First-principles data

DFT-PBE run on monoclinic YMn2O4 (space group C2/c) (remark: not the ground state) finished: shortest interatomic distance involving Mn = 1.966 Å
DFT (LDA) run on monoclinic manganese(II) pyrophosphate (Mn2P2O7) (space group C2/m), initialized in the C2 phase (remark: not the ground state) finished: shortest interatomic distance involving Mn = 2.078 Å